## hexagonal technetium nitride (TcN) (space group #194)
DFT (PBE) results
elastic Debye temperature θ_D: 640.5 K

## rhombohedral magnesium tin nitride (MgSnN2) (space group #166)
DFT (PBEsol) results
elastic Debye temperature θ_D: 650.3 K

## rhombohedral yttrium scandium nitride (Y3Sc4N7) (space group #166), R-3m atomic arrangement with 43% mixed pairs
PET-MAD-S 1.6 (machine-learned potential) results
elastic Debye temperature θ_D: 731.5 K

## wurtzite GaP
DFT-LDA results
elastic Debye temperature θ_D: 431.3 K
lab value: GaP (cubic, F-43m): Debye temperature = 445 K (300 K)